| Crystal | Symmetry | Method | Result |
|---|---|---|---|
| ScGe₂InTe₅ | P3m1 | DFT (LDA) | modulus of rigidity (Hill average) 18.02 GPa; E_Hill 46.81 GPa; C11 74.01 GPa; C12 26.67 GPa; C13 23.44 GPa; C33 56.61 GPa |
| Mg₂Be₄PN₃ | Cm | PET-OMAD-S (machine-learned potential) | modulus of rigidity (Hill average) 82.48 GPa; E_Hill 204.2 GPa; maximum zone-centre vibrational frequency of the computational cell 894.9 cm^-1; formation energy referenced to the P3̄m1 phases of MgBe₂N₂ and MgBe₂P₂ 187.3 meV per atom; VRH Poisson's ratio 0.238; polycrystalline longitudinal elastic wave velocity vl 9.336 km s⁻¹ |
| SnGe₂S₆ | C2 | MACE-MPA-0+D3(BJ) (machine-learned potential) | modulus of rigidity (Hill average) 14.75 GPa; E_Hill 37.64 GPa; maximum zone-centre vibrational frequency of the computational cell 367.8 cm^-1; VRH Poisson's ratio 0.275; polycrystalline longitudinal elastic wave velocity vl 3.661 km s⁻¹; isotropic aggregate VS 2.038 km s⁻¹ |
| ScInAl₂O₆ | R3 | MACE-MPA-0 (machine-learned potential) | modulus of rigidity (Hill average) 90.41 GPa; E_Hill 234.0 GPa; C11 328.6 GPa; C12 141.3 GPa; C13 110.3 GPa; C33 325.9 GPa |